DFT results

gas-phase dissociative electron attachment e⁻ + HfPh(OMe)3 → HfPh(OMe)2 + OCH3⁻ by PBE0-D3(BJ)//ωB97X-D3(BJ) (remark: not checked against measurements) => thermodynamic threshold (T = 0 K) 3.77 eV
Au3 Cd1 (Pm-3m), (001) surface orientation, [100] transport direction, no grain boundaries, purely diffuse surface scattering by r2SCAN + a Boltzmann size-effect model (remark: not checked against measurements; its bulk resistivity comes from a calculation that missed its lab check) => electrical resistivity at T = 295 K for a square cross-section interconnect line with 5 nm width 24.5 μΩ-cm, electrical resistivity at T = 295 K for a square cross-section interconnect line with 10 nm width 15.1 μΩ-cm, electrical resistivity at T = 295 K for a square cross-section interconnect line with 20 nm width 10.4 μΩ-cm
amorphous phase of InGaZnO4 (270 K/ps quench), Ga atom (bonded to 4 O; 3.75 Å from the defect) at an O vacancy (charge +2; the missing O was bonded to 1 In, 1 Ga and 1 Zn; nearest metals Zn at 1.7 Å, In at 2.1 Å, Ga at 2.9 Å, Zn at 3.2 Å and Zn at 3.5 Å) by r2SCAN meta-GGA (remark: such values missed their lab check; a learned potential made the glass; includes a lasting rearrangement of the glass) => ⁷¹Ga quadrupolar coupling constant C_Q 12.1 MHz, EFG tensor asymmetry 0.69
4H-SiC (space group P6₃mc) in which Sb replaces 2.78% of the Si atoms (1.3×10²¹ cm⁻³), periodic array of neutral dopants, site beside 4 C (quasi-cubic), at the undoped r2SCAN lattice, a competing form, moved to the site beside 4 C (hexagonal), site symmetry 3m by r2SCAN meta-GGA (remark: not checked against measurements) => relative energy ΔE with respect to the lowest-energy configuration of site symmetry 3m 0.00 eV, mean bond distance between the antimony atom and its first neighbours 2.059 Å, smallest first-neighbour distance around antimony 2.056 Å, maximum nearest-neighbour distance of Sb 2.068 Å, displacement of the Sb atom from its ideal lattice site 0.00 Å
diamond cubic Si (Fd-3m), Ir on Si's site, neutral, 1 unpaired electron by r2SCAN meta-GGA (remark: rough, as its electronic state depends on the k-points) => Ir displacement from the ideal lattice site 0.09 Å
antipolar orthorhombic Hf0.5Zr0.5O2 (space group Pbca) with substitutional germanium at 3.12% of cation sites and charge-uncompensated vacancies at 1.56% of O sites, cell and ions relaxed to zero stress, single Zr16Hf15GeO63 SQS cell by r2SCAN+rVV10 => Q_Bader(Ge), mean 1.36 e, Q_Bader(Hf), mean 2.73 e, Q_Bader(Zr), mean 2.69 e, Q_Bader(O), mean -1.35 e
amorphous Ta2O5 (4.7 OH/nm²) after dissociative adsorption of MoCl5 to MoCl4* and Cl* (one surface O transferred to Mo in the relaxed product), reaction MoOCl4* + H2 → MoHOCl3* + HCl, supercell area of 1.27 nm² by rev-vdW-DF2//r2SCAN+rVV10 (remark: not checked against measurements; one patch of a glass that a learned potential made; the precursor's own reaction is doubtful; the reference surface relaxed to a lower form; the slab has a lower form) => activation energy Ea referenced to the adsorbed state 1.20 eV, energy of the transition state with respect to the separated reactants 1.12 eV, reaction energy with the products still adsorbed, referenced to the separated reactants 0.81 eV, reaction energy to the fully separated products, referenced to the separated reactants 1.23 eV, ΔE_des (gaseous product) 0.42 eV
α-cristobalite SiO2(101) surface with 4.9 single silanol groups per nm², surface Si atom (bonded to 3 O, and to C of the adsorbate; 1.7 Å below the adsorbate-free surface's top heavy atom) beside reacted GaMe (split into GaHO (with OH from the slab, with no bond to the surface) and CH3 (on Si)), adsorption density 0.61 nm⁻² by HSE06 ΔSCF on r2SCAN+rVV10 geometries (remark: its lab check passed, but had no case like this; other products may be lower) => Si 2p3/2 XPS peak position on a binding-energy scale zeroed at the adsorbate-free surface's vacuum level and calibrated with one measured line 107.93 eV, XPS chemical shift of Si 2p3/2 from the substrate component -0.76 eV
the reaction CH2CH* → CH2* + CH* on Si-terminated Mo3Si(110) by RPBE//rev-vdW-DF2 => activation energy from the adsorbed reactant 1.26 eV
SiH3SiH2SiH2/MoSi2(112) adsorption system (tetragonal phase, Si-terminated, 16.9 Si/nm² preadsorbed), A = 1.24 nm² by RPBE//rev-vdW-DF2 (remark: the same calculation in rev-vdW-DF2 missed its lab check on clean surfaces; the surface itself rearranges; the layer rearranges into a lower form than its reference; the layer has a lower arrangement that the search missed) => formation energy (reference species: SiH4(g), H2(g)) -0.05 eV, adsorption energy relative to that on the clean surface (positive = destabilized) 0.14 eV
baddeleyite-type HfO2, Mo_{i}, charge -1, spin 1/2, about C1 symmetry, nucleus: Hf with 7 O at 2.03 to 2.26 Å, 3.59 Å from the atom with the most spin by HSE06 hybrid DFT (remark: hardly checked against measurements for such a metal; the isotropic part lacks core polarization) => principal component of A(¹⁷⁷Hf) with the smallest absolute value 5.59 MHz, ¹⁷⁷Hf principal hyperfine coupling constant (middle by magnitude) 5.81 MHz, largest-magnitude principal value of the ¹⁷⁷Hf hyperfine tensor 7.44 MHz
bare W(110), F atom (bonded to C, and to W of the surface) of intact adsorbed hexafluoroacetylacetone (enol), coverage 0.88 per nm² by PBEsol ΔSCF on r2SCAN+rVV10 geometries (remark: not checked against measurements) => core-level F 1s binding-energy shift (relative to F bonded to C in gaseous Hhfac, 1.34 Å from its heavy neighbour, after adding the adsorbate-free surface's work function) -2.31 eV
gas-phase reaction GeMe(NH2)3 → GeMe(NH2)2 + NH2 by CCSD(T)//PBE0-D3(BJ) (remark: not checked against measurements) => DH_298 (bond dissociation enthalpy) 372.8 kJ mol⁻¹
4H-SiC, Ru_{C}, neutral defect on a quasi-cubic C site of the 4H lattice by HSE06 (partly with r2SCAN force constants) + T-matrix (remark: not checked against measurements; from a small supercell, whose images affect the defect strongly; rough, as it relaxed to another structure than r2SCAN's; that move may be an artifact of one k-point) => resonance frequency for phonon scattering 3.4 THz
gaseous ZnEt(nBu), name: butyl(ethyl)zinc by r2SCAN-D4//ωB97X-D3(BJ) (remark: this method's mean absolute error is over its lab check's limit) => vertical IP 8.18 eV
gaseous Si(OMe)3⁺, singlet, cation of: trimethoxosilicon by ωB97X-D3(BJ) => zero-point vibrational energy (ZPVE) 3.550 eV
gas-phase reaction BMe2(OCH2CF3) → BMe2 + OCH2CF3 by ωB97M(2)//PBE0-D3(BJ) (remark: not checked against measurements) => DH_298 (bond dissociation enthalpy) 581.5 kJ mol⁻¹
0.25 ML O(hcp)/Ru(0001)-(2×2), Si atom (in Cl4Si2; bonded to 2 Cl and Si, and to 2 Ru of the surface) of reacted Si2Cl6 (split into Cl4Si2 (on O and Ru) and 2 × Cl (on Ru)), adsorption density 0.99 nm⁻² by RPBE ΔSCF on r2SCAN+rVV10 geometries (remark: not checked against measurements; other products may be lower) => Si 2p3/2 XPS chemical shift vs. Si bonded to 3 Cl and Si in Si2Cl6 vapor with the adsorbate-free substrate's work function added -3.34 eV
bare GaN(10-10) with an in-plane strain of −3.0%, neutral C atom on N's site, surface supercell of 1.24 nm² by HSE06-D3(BJ)//r2SCAN+rVV10 (remark: r2SCAN+rVV10 missed its lab check) => segregation energy, 6th atomic layer → first (top) atomic layer (negative = favourable) -0.83 eV, subsurface segregation energy from layer 6 to layer 2, negative if favored -0.25 eV, segregation energy from the 6th to the 3rd atomic layer, negative if favorable -0.15 eV, ΔE(6→4), negative when favorable 0.06 eV
SrRu2P2 (I4/mmm), r2SCAN structure by r2SCAN+SOC + Boltzmann transport with a constant relaxation time (remark: the same calculation in r2SCAN missed its lab check on Hall coefficients for a constant mean free path) => 295 K ordinary Hall coeff. (low field, B along a, − for electrons, + for holes) 4.30 ×10⁻¹⁰ m³/C, low-field ordinary Hall coefficient RH at 295 K for B ∥ c -6.59 ×10⁻¹⁰ m³/C, orientationally averaged weak-field ordinary Hall coefficient at 295 K 0.672 ×10⁻¹⁰ m³/C
a free-standing (010) film of 6 cation layers cut from monoclinic (P21/c) ZrO2, with 1 H2O taken up on each face per 27 Å² cell by r2SCAN+rVV10 (remark: not checked against measurements; sensitive to the arrangement of H) => avg. O bond length (O CN = 2, lower-E_vac side) 2.04 Å, Bader charge averaged over O sites bound to 2 cations on the face of lower vacuum level -1.27 e, avg. O bond length (O CN = 3, lower-E_vac side) 2.14 Å, Bader charge averaged over O sites bound to 3 cations on the face of lower vacuum level -1.32 e, average bond length of OH bonded to 2 cations on the surface with the lower vacuum level 2.17 Å, average partial charge (Bader) on OH attached to 2 cations on the face where the vacuum level is lower -0.69 e
rocksalt MgO with 2 Mg replaced by Be in a supercell of 16 formula units, one quasi-random cell, (001) film clamped to the lattice of VN, space group P1, pseudocubic axes a ≤ b by DFT-LDA (remark: not checked against measurements) => unit-cell edge length a 4.042 Å, b 4.050 Å, lattice parameter c 4.195 Å, Vf.u. 17.17 Å³, maximum deviation from 90° of the angles between lattice vectors 0.4 degrees
gaseous GaMe2I⁺, doublet, cation of: iododimethylgallium by ωB97X-D3(BJ) => centre-to-ligand Ga–C distance 1.927 Å, Ga–I separation 2.746 Å, θ(C–Ga–C) 155 degrees, C-Ga-I bond angle (min.) 102 degrees, maximum C–Ga–I valence angle 103 degrees
gas-phase dissociative attachment (e + Zr(NH2)4 → NH2⁻ + Zr(NH2)3) by B2GP-PLYP-D3(BJ)//ωB97X-D3(BJ) (remark: not checked against measurements) => thermodynamic threshold (T = 0 K) 3.61 eV
HfCl4/β-Si3N4(0001) adsorption system, bare surface, non-dissociative adsorption, θ = 0.67 nm⁻² by RPBE-D3//r2SCAN+rVV10 (remark: not checked against measurements; partly dissociated, with a bond stretched by over 18%; the surface is metastable, as it has a lower form) => binding energy to the surface (negative if bound) -4.82 eV
Cu_4 on clean α-Al2O3(0001), most stable structure located, not reacted with the substrate by r2SCAN+rVV10 (remark: this method missed its lab check; the flat form isn't level) => average adatom–adatom binding energy per atom of the cluster, isolated-adatom reference (positive = attractive) 1.24 eV, ΔE for detaching one adatom to infinite separation on the surface 1.85 eV, energy per atom above the bulk-metal reference 1.49 eV, binding energy per atom relative to free atoms (positive = bound) 2.64 eV, fragmentation energy into adsorbed clusters of 2 and 2 atoms 1.10 eV
Mo adatom on a free-standing GaS monolayer containing a single top-layer S vacancy, at the saddle point for penetration through the sheet by r2SCAN+rVV10 => height above the mid-plane of the sheet -3.58 Å, Bader effective charge of Mo, positive for electron loss 0.95 e, Hirshfeld spin moment of Mo 3.60 μB, total magnetization 4 μB, minimum Mo–S distance 2.33 Å, minimum Mo–Ga distance 2.89 Å
one NO molecule on free-standing monolayer h-BN with a triangular nine-atom hole (six B and three N) whose 9 rim atoms each carry one H, in its physisorption well on the way in by r2SCAN+rVV10 => distance dCM along the surface normal from the sheet's mid-plane to the centre of mass 2.86 Å, in-plane separation between the molecular center of mass (COM) and the center of the defect 1.87 Å, angle between the line from the molecule's N to its O and the normal that points away from the sheet 34 degrees, Bader charge of the molecule -0.03 e, shortest distance from the molecule's N to the sheet's N 2.91 Å, minimum molecule–sheet distance d(N_mol–H_sheet) 2.58 Å
Co at the Σ13 (431)[-111] symmetric tilt grain boundary in fcc Cu, substituting for Cu 2.4 Å from the boundary plane, one solute atom per 0.98 nm² by r2SCAN meta-GGA (remark: this method missed its lab check) => impurity segregation energy with respect to the substitutional position in bulk Cu (negative = attractive) 0.01 eV
Ir(C2H5)F5* → IrF5* + C2H5* on Ir(111) by harmonic transition-state theory on r2SCAN+rVV10//rev-vdW-DF2 (remark: the same calculation in rev-vdW-DF2 missed its lab check on barriers; only an estimate, as no saddle converged) => log₁₀ of the forward rate constant kf (s⁻¹) at 200 °C -1.9, log₁₀ of the forward rate constant kf (s⁻¹) at 300 °C 0.7, log₁₀ of the forward rate constant kf (s⁻¹) at 400 °C 2.5, log₁₀(k_−1/s⁻¹), reverse step, per site with θ = 1 for each reacting adsorbate, T = 300 °C -2.8
the gas-phase dissociative ionization e⁻ + SiBr → Si + Br⁺ + 2 e⁻ by ωB97M-V//ωB97X-D3(BJ) (remark: not checked against measurements) => thermodynamic threshold (T = 0 K) 15.44 eV
wurtzite Al0.67Sc0.33N with Ca on 8.33% of the cation sites and O on 8.33% of the anion sites, cell and ions relaxed to zero stress, single Al28Sc16Ca4N44O4 SQS cell by HSE06 hybrid DFT (remark: this method missed its lab check) => theoretical bandgap (counting any defect levels) 4.34 eV